LDA predicts that MnIrCoGe (F-43m) has a N(E) within ~0.2 eV of E<sub>F</sub> of 0.370 states/eV per atom, an average electron speed at the Fermi level of 4.390 10⁵ m/s, a spin polarization P close to the Fermi level of 37.12 % and a largest local spin magnetic moment μ<sub>spin</sub> of 3.112 Bohr magnetons. r²SCAN+rVV10 predicts that Sr6Al2O (Fm-3m) (on the lattice of Sr6In2O) has a N(E) within ~0.2 eV of E<sub>F</sub> of 1.153 states/eV per atom.